Calculated properties

1. fluorite CaF2, interstitial argon (Ar(i)), in the lowest form on its migration path: r2SCAN (remark: not checked against measurements) relaxation volume ΔV_rel of the 0 charge state 21.6 Å³
2. α-GaN, cadmium-gallium pair (Cd(Ga)–Ga(i)), charge +2, atom: N with 3 Ga at 1.88 to 1.96 Å and 1 Cd at 2.05 Å, 2.1 Å from the defect: PBEsol ΔSCF on r2SCAN geometries (remark: such values missed their lab check) ΔEB(N 1s) relative to the perfect crystal 0.16 eV
3. clean GaAs(001)-β2(2×4), reaction Si2H6(g) → SiH3* + SiH3* (dissociative adsorption; SiH3 goes to the Ga atom and SiH3 to the As atom) at a threefold atom at the trench's edge and the dimer atom that it bears (bare Ga and bare As), 2.55 nm² cell: r2SCAN+rVV10 (remark: not checked against measurements) adsorption energy before reaction, E(adsorbed) − E(separated) -0.59 eV, reaction energy relative to the separated reactants -1.12 eV
4. Al2O3 (amorphous, 7.2 surface OH per nm²), N atom (in C12H33N4Zr; bonded to H, 2 C and Zr; donating an H bond to O) of reacted Zr(NEtMe)4 (turned into C12H33N4Zr (with H from the slab, on O)), coverage 0.45 per nm²: HSE06 ΔSCF on r2SCAN+rVV10 geometries (remark: not checked against measurements; one small patch, and a learned potential made the glass; the surface is metastable, as it has a lower form; other products may be lower) N 1s BE shift (ref. N bonded to 2 C and Zr in TEMAZ gas) 2.10 eV
5. wurtzite-type AlN with calcium substituted on 16.7% and zirconium on 16.7% of the cation sites, (0001) film at -2% biaxial strain, one quasi-random Al32Ca8Zr8N48 cell, uniform polarization reversal through the layered hexagonal structure: r2SCAN (remark: the same calculation in r2SCAN+rVV10 missed its lab check; real films switch at far lower fields) intrinsic coercive field from the maximum slope of the switching path, forward 34.6 MV/cm, Ec (intrinsic, max. path slope, backward) 36.3 MV/cm
6. rhombohedral (R3m) InGaZnO4 in which 6.25% of the Zn is replaced by Tl ([Tl] = 7.7×10²⁰ cm⁻³), crystal with Ga and Zn in separate layers, periodic array of neutral dopants, at the undoped r2SCAN lattice, site symmetry 3m: r2SCAN (remark: not checked against measurements) average distance from Tl to its nearest neighbors 2.168 Å, distance from Tl to its closest neighboring atom 2.131 Å, longest bond length around Tl 2.181 Å, Tl offset from the regular lattice position 0.03 Å, average nearest-neighbor distance of the replaced atom in the undoped crystal 1.987 Å
7. ordered Hf0.5Zr0.5O2 [Pc], native oxygen interstitial (O(i)), net spin 1 μB at charge +1 and 0 μB at charge 0: HISS (remark: one charge is never the lowest (negative U); such values missed their lab check) free-to-bound emission linewidth at 0 K (electron capture in charge state +1) 0.61 eV
8. Ni(C2H4)Cl* → NiCl* + C2H4* on Al-terminated Ni2Al3(10-11): rev-vdW-DF2 (remark: this method missed its lab check; a bond is so stretched that an adsorbate may be little more than its pieces; the barrier may be too low, as DFT didn't follow the whole path) forward activation barrier from the adsorbed reactant 0.69 eV
9. clean W(110) surface, surface W atom (bonded to 10 W, and to N and C of the adsorbate; 0.1 Å above the adsorbate-free surface's top heavy atom) beside reacted SiH2(NEt2)2 (split into C8H21N2Si (on W) and H (on W)), coverage 0.67 per nm²: r2SCAN on r2SCAN+rVV10 geometries (remark: other products may be lower) ground-state QTAIM charge of W 0.38 e, QTAIM charge of W in the presence of the core hole, including the hole's charge -0.22 e
10. initially bare rutile GeO2(110), after replacing 3.7 O per nm² by S, reaction O(surface) + 1/2 S2(g) → S(surface) + 1/2 O2(g), 1.07 nm² cell: r2SCAN+rVV10 (remark: not checked against measurements; a rebuilt layer, which a real surface needn't reach; sensitive to the slab's thickness) mean energy of reaction for building up this coverage from zero 1.87 eV
11. thermal ALD of Ru on Ru(0001) from Ru(hfac)2(CO)2, then NH3, then H2, doses: 10 Pa for 2 s then 100 Pa for 10 s then 100 Pa for 10 s, with 5 s purges, hfac: hexafluoroacetylacetonate: a mean-field microkinetic model on rev-vdW-DF2 (worse than guessing on published processes) (remark: this model missed its lab check; the model has no sink for the precursor's carbon, so any that stays limits growth; no sign that the precursor is stable; rests on which adsorbates are assumed to crowd each other; the precursor may go on decomposing, so the real window may end far lower; the film may be impure) highest temperature of the ALD window, scanned from 50 to 400 °C 400 °C
12. Au [Fm-3m], B trapped at a vacancy: r2SCAN (remark: not checked against measurements) log₁₀(N_vac/N_host) for a trapped B fraction of 0.5 at T = 100 °C -3.1, log₁₀(N_vac/N_host) for a trapped B fraction of 0.5 at T = 400 °C -2.0, log₁₀(N_vac/N_host) for a trapped B fraction of 0.5 at T = 800 °C -1.6
13. hydroxylated β-Ga2O3(010) surface (5.8 terminal OH nm⁻², 5.8 bridging OH nm⁻²), reaction O-H* + GaBr3 → O-GaBr2* + HBr (first ligand exchange), 1.37 nm² cell: transition-state theory on r2SCAN+rVV10 (remark: this method missed its lab check on barriers; a lower path may exist; the products lie above the transition state; the saddle may be that of another motion) lg(k/s⁻¹), intermediate → TS, at 100 °C 3.4, lg(k/s⁻¹), intermediate → TS, at 200 °C 5.6, lg(k/s⁻¹), intermediate → TS, at 300 °C 7.1, lg(k/s⁻¹), intermediate → TS, at 400 °C 8.2
14. gaseous Al2(C7H16NO)2(tBu)4 (C7H16NO has SMILES CC(C)(C)NCCC[O-]), from the crystal with space group C2/c, 4 formula units per primitive cell, hypothetical packing copied from the Ga analogue, an ordered model of a disordered crystal: rev-vdW-DF2 permanent dipole moment 1.51 D, mean bond length ⟨d(Al–O)⟩ 1.874 Å, mean bond length ⟨d(Al–C)⟩ 2.020 Å
15. gaseous In(NCO)3, name: tris(isocyanato)indium: binary-encounter-Bethe (BEB) theory on G0W0 levels//ωB97X-D3(BJ) (remark: not checked against measurements) electron energy at the peak of the ionisation cross section 94 eV
16. free-standing (101) slab of polar orthorhombic (Pca21) ZrO2 with 8 cation layers, polar axis c, with 1 HF taken up on each face per 37 Å² cell: r2SCAN+rVV10 (remark: not checked against measurements; it may have no barrier to the lower form; sensitive to the arrangement of H; only metastable; the k-mesh can miss a band edge) ionisation energy of the positively polarised face 5.79 eV, IP on the negative side of the polarization 7.74 eV, EA (positive polar face) 2.67 eV, electron affinity (negative polarization face) 4.62 eV, computed band gap (counting any surface states) 3.12 eV
17. H3O⁺-assisted hydrolysis of Si(OSiH3)(OH)2–OSiH3 (a cluster mimicking SiO2) at the Si–O bond in water, 1 further explicit water, etchant at 1 mol/L, associative path: r2SCAN-D4/SMD//B3LYP-D4 (remark: this method missed its lab check; the change with temperature is unreliable; with so few waters the barrier may be far off) log10 k (Eyring, per bond, k in s⁻¹, 80 °C, 1 M etchant) -0.8, log10 k (Eyring, per bond, k in s⁻¹, 160 °C, 1 M etchant) 0.2
18. Ta-site La in amorphous Ta40W35Si25, mean over sites: r2SCAN (remark: a learned potential made the glass) Bader effective charge of La, positive for electron loss 0.77 e, Bader volume of La 18.2 Å³, magnetic moment of the lanthanum atom, m(La) 0 μB, shortest interatomic distance from La 2.68 Å
19. RhSi [Pnma], iodine trapped by the silicon vacancy, I next to 6 Rh and 4 Si, including the vacancy's formation, I taken from HI with release of H2, removed Si referred to the pure element: RPBE on rescaled r2SCAN geometries (remark: not checked against measurements) E_sol (no ZPE) 3.95 eV, dissolution energy with r2SCAN zero-point correction 3.98 eV
20. Mg-doped polar orthorhombic Hf0.25Zr0.75O2 (Pca2₁) with Mg on 3.12% of cation sites and charge-compensating vacancies on 1.56% of O sites, stress-free, one quasi-random Zr24Hf7MgO63 cell, single domain, axis 1 the long one and 3 along the polarization as counted from fluorite: HSE06 (remark: not checked against measurements) stiffness tensor element c11 338 GPa, stiffness tensor element c22 393 GPa, stiffness tensor element c33 395 GPa, stiffness tensor element c23 128 GPa, stiffness tensor element c13 97 GPa, stiffness tensor element c12 128 GPa
21. alpha-quartz SiO2 [P3221], Al on Si's site next to Ge on Si's site, net spin 1 μB at charge 0 and 0 μB at charge -1: HISS (remark: such values missed their lab check) Franck–Condon relaxation energy in charge state 0 after a vertical transition from charge state -1 1.27 eV, Huang–Rhys factor S for relaxation in charge state 0 from the geometry of charge state -1 28, ħΩ (charge 0, 0/-1 configuration coordinate) 38 meV, Franck–Condon relaxation energy in charge state -1 after a vertical transition from charge state 0 1.68 eV, Huang–Rhys factor S for relaxation in charge state -1 from the geometry of charge state 0 31, ħΩ (charge -1, 0/-1 configuration coordinate) 48 meV
22. gas-phase abstraction pathway from SiH3N(CH3)2 + NH2 to SiH3N(CH2)(CH3) + NH3: transition-state theory with Eckart tunneling on PW6B95-D3(BJ)//ωB97X-D3(BJ) base-10 logarithm of the limiting high-pressure rate constant k∞ in cm³ molecule⁻¹ s⁻¹ at 100 °C -13.5, base-10 logarithm of the limiting high-pressure rate constant k∞ in cm³ molecule⁻¹ s⁻¹ at 200 °C -13.4, base-10 logarithm of the limiting high-pressure rate constant k∞ in cm³ molecule⁻¹ s⁻¹ at 300 °C -13.3, base-10 logarithm of the limiting high-pressure rate constant k∞ in cm³ molecule⁻¹ s⁻¹ at 400 °C -13.2
23. clean Mo(110) surface, band of the twist of CH2 bonded to two Mo and N (one mode per cell) at the reacting site after the step NMe2* → MeN=CH2* + H* (earlier: NMe2 is adsorbed alone), 1.1 nm² cell: r2SCAN+rVV10 (remark: not checked against measurements; the product may have lower forms) IIR per cell (E ⊥ surface) 3.1 km/mol
24. Tb-substituted Pbca Hf0.5Zr0.5O2 (antipolar orthorhombic), Tb/(all cations) = 6.25%, compensating O vacancy site fraction = 1.56%, stress-free, one quasi-random Hf15Zr15Tb2O63 cell: r2SCAN (remark: not checked against measurements) shortest axis of the pseudocubic unit cell 5.045 Å, intermediate pseudocubic lattice parameter 5.111 Å, long-axis lattice parameter of the pseudocubic cell 5.266 Å
25. amorphous In-Zn oxide (In:Zn = 5:1), In atom (bonded to 4 O; 2.84 Å from the defect) at an O vacancy (charge +2; the missing O was bonded to 4 In; nearest metals In at 2.3 Å, In at 2.7 Å, In at 2.7 Å, In at 2.8 Å and In at 3.4 Å): LAK on r2SCAN geometries (remark: such values missed their lab check, which had only other elements; a learned potential made the glass) indium-115 quadrupolar coupling C_Q 235 MHz
26. HfO2 [Pca21], native oxygen interstitial (O(i)), net spin 0 μB at charge +2 and 1 μB at charge +1, in a metastable form at charge +2: DD-r2SCAN + one-dimensional multiphonon theory with HSE06 coupling (remark: a lower electronic state was found; one charge is never the lowest (negative U); one vibration describes it poorly; such values missed their lab check badly, and real capture can be far faster) direct non-radiative multiphonon capture cross-section for holes at 300 K, defect initially in charge state +1 8.6e-23 cm²
27. B4C [Cm], Bi on C's site, on the 2a site with 6 B neighbours at a mean 1.74 Å: r2SCAN r_min(Bi–B), charge state q = +1 1.96 Å, Bi displacement from the ideal lattice site, charge state +1 0.39 Å, r_min(Bi–B), charge state q = -1 2.02 Å, Bi displacement from the ideal lattice site, charge state -1 0.45 Å
28. wurtzite OZn, silver-vacancy pair (AgZn–VO), charge +2, spin 1/2, about Cs symmetry, nucleus: O with 4 Zn at 1.90 to 2.08 Å, 3.02 Å from the atom with the most spin: HSE06 ¹⁷O principal hyperfine coupling constant (smallest in magnitude) -7.84 MHz, principal component of A(¹⁷O) with the second-largest magnitude -7.95 MHz, ¹⁷O A-tensor eigenvalue of largest magnitude -15.2 MHz, core-polarization contribution to the ¹⁷O isotropic hyperfine coupling constant 1.71 MHz
29. Si dangling bond (backed by two Si and one Ge) with added NH2 near the interface of SiO2 on Si0.5Ge0.5(001) strained to Si, 0.8 Å into the Si0.5Ge0.5 from interface 2: r2SCAN (remark: one site in one model; its depth differs with its charge; this method missed its lab check) bond length N-H (q = 0) 1.010 Å, harmonic N-H stretch wavenumber, charge state 0 3576 cm⁻¹, anharmonic ν(N-H), q = 0 3433 cm⁻¹, harmonic ν(N-D) at q = 0 2613 cm⁻¹, anharmonic ν(N-D), q = 0 2536 cm⁻¹
30. the gas-phase dissociation PdH(hfac) → PdH + hfac, hfac: hexafluoroacetylacetonato: PBE0-D3(BJ)//ωB97X-D3(BJ) (remark: not checked against measurements) bond strength (BDE, 0 K) 2.76 eV
31. Mo3Si [Pm-3n], Nb on Mo's site: r2SCAN QTAIM atomic charge q(Nb) 0.80 e, Nb site moment, m(Nb) 0 μB, relaxation volume 2.2 Å³, shortest Nb-Mo interatomic distance 2.46 Å, shortest Nb-Si interatomic distance 2.75 Å
32. [ReO3(C3H3O4)(H2O)2] dissolved in water, distorted octahedral, singlet, ligand bound by 1 carboxyl O, protonated at carboxyl O; ligand, in any protonation state: malonate: ωB97M-V/SMD//B3LYP-D4 with no outer waters IAO net charge q(Re) 2.19 e, IAO charge of malonate -0.49 e, IAO atomic charge averaged over the oxo O atoms -0.63 e, IAO group charge averaged over the water ligands 0.11 e, q_IAO(most positive H) 0.437 e